{"compound": "Mn7F18", "space_group": "P-1, no. 2", "method": "r²SCAN+U", "B/G": 1.84, "P-wave velocity VP [km/s]": 3.81, "transverse acoustic velocity [km/s]": 2.14, "vm [km/s]": 2.38, "TD [K]": 287, "minimum lattice thermal conductivity [W m-1 K-1]": 0.74}
{"compound": "Sc2PtGe", "space_group": "P21/m, no. 11", "method": "r2SCAN meta-GGA", "remark": "metallic, and in good metals electrons carry most of the heat", "B/G": 2.00, "P-wave velocity VP [km/s]": 4.90, "transverse acoustic velocity [km/s]": 2.68, "vm [km/s]": 2.99, "TD [K]": 333, "minimum lattice thermal conductivity [W m-1 K-1]": 0.80}
{"compound": "CaPt2Al2", "space_group": "I4/mmm, no. 139", "method": "r2SCAN meta-GGA", "remark": "metallic, and in good metals electrons carry most of the heat", "B/G": 3.33, "P-wave velocity VP [km/s]": 4.25, "transverse acoustic velocity [km/s]": 1.97, "vm [km/s]": 2.22, "TD [K]": 249, "minimum lattice thermal conductivity [W m-1 K-1]": 0.65}
{"compound": "Sr5Mo2N7", "space_group": "P-1", "method": "r2SCAN meta-GGA", "B/G": 2.06, "P-wave velocity VP [km/s]": 4.93, "transverse acoustic velocity [km/s]": 2.68, "vm [km/s]": 2.99, "TD [K]": 340, "minimum lattice thermal conductivity [W m-1 K-1]": 0.84}
{"compound": "Ba6Au2Al", "space_group": "Fmmm, no. 69", "method": "r²SCAN+rVV10", "remark": "metallic, and in good metals electrons carry most of the heat", "B/G": 1.92, "P-wave velocity VP [km/s]": 2.35, "transverse acoustic velocity [km/s]": 1.31, "vm [km/s]": 1.45, "TD [K]": 125, "minimum lattice thermal conductivity [W m-1 K-1]": 0.23}
{"compound": "V2Pt9Ga", "space_group": "P4/mmm, no. 123", "method": "r2SCAN meta-GGA", "remark": "metallic, and in good metals electrons carry most of the heat", "B/G": 2.59, "P-wave velocity VP [km/s]": 4.58, "transverse acoustic velocity [km/s]": 2.31, "vm [km/s]": 2.59, "TD [K]": 314, "minimum lattice thermal conductivity [W m-1 K-1]": 0.85}
{"compound": "ZnIn5Se8", "space_group": "F-43m, no. 216", "method": "r²SCAN+rVV10", "remark": "metallic, and in good metals electrons carry most of the heat", "B/G": 4.01, "P-wave velocity VP [km/s]": 3.72, "transverse acoustic velocity [km/s]": 1.61, "vm [km/s]": 1.82, "TD [K]": 183, "minimum lattice thermal conductivity [W m-1 K-1]": 0.44}
{"compound": "C5H5ON3", "space_group": "P-1, no. 2", "method": "r²SCAN+rVV10", "B/G": 2.01, "P-wave velocity VP [km/s]": 4.21, "transverse acoustic velocity [km/s]": 2.30, "vm [km/s]": 2.57, "TD [K]": 365, "minimum lattice thermal conductivity [W m-1 K-1]": 1.1}
{"compound": "NaLaTiO4", "space_group": "P4/nmm, no. 129", "method": "r2SCAN meta-GGA", "B/G": 2.23, "P-wave velocity VP [km/s]": 6.32, "transverse acoustic velocity [km/s]": 3.35, "vm [km/s]": 3.75, "TD [K]": 472, "minimum lattice thermal conductivity [W m-1 K-1]": 1.3}
{"compound": "C15H14Cl2CuN6O2", "space_group": "P-1", "method": "r²SCAN+rVV10", "B/G": 2.77, "P-wave velocity VP [km/s]": 3.52, "transverse acoustic velocity [km/s]": 1.74, "vm [km/s]": 1.95, "TD [K]": 265, "minimum lattice thermal conductivity [W m-1 K-1]": 0.81}
{"compound": "C10H16O4S2", "space_group": "P-1, no. 2", "method": "r²SCAN+rVV10", "B/G": 2.34, "P-wave velocity VP [km/s]": 4.05, "transverse acoustic velocity [km/s]": 2.11, "vm [km/s]": 2.36, "TD [K]": 340, "minimum lattice thermal conductivity [W m-1 K-1]": 1.1}
{"compound": "LaAu", "space_group": "Pnma, no. 62", "method": "r2SCAN meta-GGA", "remark": "metallic, and in good metals electrons carry most of the heat", "B/G": 3.90, "P-wave velocity VP [km/s]": 3.08, "transverse acoustic velocity [km/s]": 1.35, "vm [km/s]": 1.52, "TD [K]": 150, "minimum lattice thermal conductivity [W m-1 K-1]": 0.35}
{"compound": "LaHf4Se8", "space_group": "R-3m", "method": "r²SCAN+rVV10", "remark": "metallic, and in good metals electrons carry most of the heat", "B/G": 1.58, "P-wave velocity VP [km/s]": 3.69, "transverse acoustic velocity [km/s]": 2.16, "vm [km/s]": 2.39, "TD [K]": 240, "minimum lattice thermal conductivity [W m-1 K-1]": 0.51}
{"compound": "LaPdAuGe2", "space_group": "P4/nmm, no. 129", "method": "r2SCAN meta-GGA", "remark": "metallic, and in good metals electrons carry most of the heat", "B/G": 2.64, "P-wave velocity VP [km/s]": 4.16, "transverse acoustic velocity [km/s]": 2.09, "vm [km/s]": 2.34, "TD [K]": 256, "minimum lattice thermal conductivity [W m-1 K-1]": 0.63}
{"compound": "In3Se4", "space_group": "C2/m", "method": "r²SCAN+rVV10", "remark": "metallic, and in good metals electrons carry most of the heat", "B/G": 2.34, "P-wave velocity VP [km/s]": 3.54, "transverse acoustic velocity [km/s]": 1.85, "vm [km/s]": 2.07, "TD [K]": 208, "minimum lattice thermal conductivity [W m-1 K-1]": 0.46}
{"compound": "NiRuPt2", "space_group": "Pmmm, no. 47", "method": "r2SCAN meta-GGA", "remark": "metallic, and in good metals electrons carry most of the heat", "B/G": 2.11, "P-wave velocity VP [km/s]": 4.88, "transverse acoustic velocity [km/s]": 2.63, "vm [km/s]": 2.93, "TD [K]": 364, "minimum lattice thermal conductivity [W m-1 K-1]": 0.98}
{"compound": "Ba8Ag5Au", "space_group": "I-4, no. 82", "method": "r2SCAN meta-GGA", "remark": "metallic, and in good metals electrons carry most of the heat", "B/G": 3.55, "P-wave velocity VP [km/s]": 2.18, "transverse acoustic velocity [km/s]": 0.99, "vm [km/s]": 1.11, "TD [K]": 98, "minimum lattice thermal conductivity [W m-1 K-1]": 0.20}
{"compound": "Sr2Ir4GeAs3", "space_group": "P-4m2, no. 115", "method": "r2SCAN meta-GGA", "remark": "metallic, and in good metals electrons carry most of the heat", "B/G": 2.40, "P-wave velocity VP [km/s]": 4.46, "transverse acoustic velocity [km/s]": 2.31, "vm [km/s]": 2.59, "TD [K]": 290, "minimum lattice thermal conductivity [W m-1 K-1]": 0.72}
{"compound": "CaMg5Pd2", "space_group": "Immm, no. 71", "method": "r2SCAN meta-GGA", "remark": "metallic, and in good metals electrons carry most of the heat", "B/G": 2.46, "P-wave velocity VP [km/s]": 4.60, "transverse acoustic velocity [km/s]": 2.36, "vm [km/s]": 2.65, "TD [K]": 282, "minimum lattice thermal conductivity [W m-1 K-1]": 0.66}
{"compound": "perovskite strontium hafnium sulfide", "method": "r2SCAN meta-GGA", "B/G": 1.82, "P-wave velocity VP [km/s]": 5.14, "transverse acoustic velocity [km/s]": 2.89, "vm [km/s]": 3.22, "TD [K]": 336, "minimum lattice thermal conductivity [W m-1 K-1]": 0.75}
{"compound": "ordered Hf0.75Zr0.25Co", "space_group": "R-3m, no. 166", "method": "r2SCAN meta-GGA", "remark": "metallic, and in good metals electrons carry most of the heat", "B/G": 1.82, "P-wave velocity VP [km/s]": 4.78, "transverse acoustic velocity [km/s]": 2.69, "vm [km/s]": 2.99, "TD [K]": 353, "minimum lattice thermal conductivity [W m-1 K-1]": 0.89}
{"compound": "YbCd2Sb2", "space_group": "P-3m1, no. 164", "method": "r²SCAN+rVV10", "B/G": 2.34, "P-wave velocity VP [km/s]": 3.18, "transverse acoustic velocity [km/s]": 1.66, "vm [km/s]": 1.85, "TD [K]": 182, "minimum lattice thermal conductivity [W m-1 K-1]": 0.39}
{"compound": "Sc5Si2As", "space_group": "I4/mcm, no. 140", "method": "r2SCAN meta-GGA", "remark": "metallic, and in good metals electrons carry most of the heat", "B/G": 1.69, "P-wave velocity VP [km/s]": 6.48, "transverse acoustic velocity [km/s]": 3.73, "vm [km/s]": 4.14, "TD [K]": 458, "minimum lattice thermal conductivity [W m-1 K-1]": 1.1}
{"compound": "Ti2NbMn", "space_group": "P4/mmm", "method": "r2SCAN meta-GGA", "remark": "metallic, and in good metals electrons carry most of the heat", "B/G": 2.88, "P-wave velocity VP [km/s]": 5.93, "transverse acoustic velocity [km/s]": 2.89, "vm [km/s]": 3.24, "TD [K]": 388, "minimum lattice thermal conductivity [W m-1 K-1]": 1.1}